r2SCAN+D3(BJ) gives COSe (space group R3m) (at p = 4 GPa) a me* of 1.21 m₀.
mBJ gives IrAsTe (space group Pca21) a me* of 0.84 m₀.
LDA gives Mg2SOCl2 (space group C2) (remark: doubtful) a me* of 0.45 m₀.
r2SCAN+D3(BJ) predicts that C4H6O2 (space group Fdd2) has a me* of 1.68 m₀.
r2SCAN gives NaCa2GaO4 (space group I-42m) a me* of 0.40 m₀.
HSE06 gives CsAuS2 (space group Cmcm) a me* of 0.67 m₀.
PBEsol predicts that TiSi4C5 (space group R3m) (uniaxial strain ∥ [1-100]: +1%) has a me* of 0.51 m₀.
PBEsol gives ordered In0.2Sc0.8N (space group I4/m) a me* of 0.55 m₀.
r2SCAN+D3(BJ) gives C12H12N2Se2 (space group P-1) (at 3 GPa) a me* of 1.57 m₀.
optB88-vdW predicts that YAgSSe (space group P21) (at 8 GPa) has a me* of 0.54 m₀.
PBEsol predicts that Li2Ba2AsBi (space group P-6m2) (same cell size and shape as Li2Ba2SbBi) has a me* of 0.34 m₀.
TASK predicts that CdSn2Zn3O6 (space group P4mm) (remark: doubtful: the gap is so narrow that the bands may be inverted) has a me* of 0.31 m₀.